compound, symmetry, system, method, remark, volume [A^3/atom]
Sr4NiPtCu2P4, "Imm2, No. 44", "biaxial ε∥ = +1%, (001) plane", r2SCAN, -, 21.1
Bi2O2S (bismuth oxysulfide), "Pnnm, No. 58", -0.5% [001] uniaxial strain, PBEsol, -, 17.3
TaFeIr2, "I-4m2, No. 119", -, MS-B86bl, not the ground state, 14.2
NbVN2, "Pmm2, No. 25", "m/n superlattice, m = 2, n = 2", r2SCAN, -, 9.7
In2Ga2AlSb5, "I-4m2, No. 119", -, r²SCAN+rVV10, -, 31.0
La2ScGa2, "Immm, No. 71", -, r²SCAN+SOC, -, 27.2
Sr2Ge4Sb3As, Cm, -, PET-OMAD-S (machine-learned potential), -, 26.4
Cs3RbAu2Sb2, "Pm, No. 6", -, PBEsol+D3(BJ), doubtful: it relaxed to a cell whose proportions differ from the given one's by over 8%, 35.1
PtCoO2, R-3m, at 5 GPa, PET-OMat-S (machine-learned potential), -, 10.2
Hf3NbN4, "Pmmm, No. 47", -, r²SCAN+rVV10, -, 11.3
HfCuSn, "P63mc, No. 186", -, r2SCAN, -, 18.4
chalcopyrite CdSnSb2, -, -, PBEsol, -, 34.2
V2Se5, P21/m, -, r²SCAN+D3(BJ), -, 22.9
TiTaCr4, F-43m, -1% biaxial strain in the (110) plane, r2SCAN, -, 13.3
RbLiMgS2, "I-4m2, No. 119", -, LDA, -, 21.6
Zr2TiNbGe2, P-4m2, -, LDA, -, 17.4